transition-state theory on HSE06-D3(BJ)//r2SCAN+rVV10 predicts that the reaction [C5H7O2]* + HfCpCl3 → Cl* + [C5H7O2]Hf(C5H5)Cl2* (HfCpCl3 = trichloro(cyclopentadienyl)hafnium) at a full inhibitor layer of acetylacetone (enol) (bound by Hacac + OH* → C5H7O2* + H2O; 3.3 per nm²), less one molecule per cell, on OH-terminated amorphous HfO$_{2}$ (6.7 OH nm⁻²) (lateral cell area 1.19 nm², under 10 Pa of gas) (remark: not checked against measurements; a higher saddle may lie on the way; an unconfirmed saddle; in the adsorbed product the ligand only bridges to the surface; one patch of a glass that a learned potential made; the product can fall back, so it assumes a further step that takes 1 s; with estimated vibrations) has a log10 of the net rate per site in s⁻¹, ignoring competing reactions (150 °C) of -7.6, a log10 of the net rate per site in s⁻¹, ignoring competing reactions (250 °C) of -8.9 and a log10 of the net rate per site in s⁻¹, ignoring competing reactions (350 °C) of -9.9.